Calculated properties

Ca$_2$Co$_3$O$_8$ (calcium cobalt oxide) (#186) by r2SCAN+U => calculated band-gap energy 1.27 eV
EuHAt (#129) by HSE06 => calculated band-gap energy 2.41 eV
C2H3N5O2 (P212121) by HSE06 => calculated band-gap energy 5.00 eV
LiAc$_2$TaS$_6$ (lithium actinium tantalum sulfide) (#148) by HSE06 => calculated band-gap energy 1.72 eV
Ag2CoV2Te6 (C2/m) by r2SCAN+rVV10 => calculated band-gap energy 0.00 eV
Rb$_6$Si$_{10}$O$_{23}$ (#38) by HSE06 => calculated band-gap energy 6.17 eV
RhPtGe$_2$ (rhodium platinum germanide) (#26) by r²SCAN => calculated band-gap energy 0.00 eV
Ba2CeSnO6 (Fm-3m) by HSE06 => calculated band-gap energy 4.28 eV
BaMnSe3 (P63/mmc) by HSE06 => calculated band-gap energy 0.00 eV
Cs$_2$AgYF$_6$ (cesium silver yttrium fluoride) (#225) by HSE06 => calculated band-gap energy 5.31 eV
Cu$_6$NbVSe$_8$ (copper niobium vanadium selenide) (#111) by HSE06 => calculated band-gap energy 1.81 eV
Ba$_2$Sr$_6$Ca$_3$ intermetallic (#166) by r²SCAN => calculated band-gap energy 0.00 eV
C$_{16}$H$_{10}$BrFO (#2) by r2SCAN+rVV10 => calculated band-gap energy 2.36 eV
CaMg$_2$MnS$_4$ (calcium magnesium manganese sulfide) (#139) by HSE06 => calculated band-gap energy 3.01 eV
FeZrCl6 (C2/c) by HSE06 => calculated band-gap energy 3.27 eV
RuGa intermetallic (#12) by r²SCAN => calculated band-gap energy 0.00 eV